[rev-vdW-DF2] Ge₂H₃I₃ (space group P1): calculated density = 4.27 g/cm³, E_hull (compound itself excluded from the hull) = 109 meV/atom
[r2SCAN+rVV10] AlBi₂GaO₆ (space group Cm): calculated density = 8.25 g/cm³, E_hull (compound itself excluded from the hull) = 33 meV/atom, atomisation energy per atom = 4.90 eV atom⁻¹
[r2SCAN+U+rVV10] Cl₅Cs₂Mn (space group P4/mmm): calculated density = 3.20 g/cm³, E_hull (compound itself excluded from the hull) = 4 meV/atom
[r2SCAN+U] Fe3CrO6 (space group C2): calculated density = 4.86 g/cm³, E_hull (compound itself excluded from the hull) = 44 meV/atom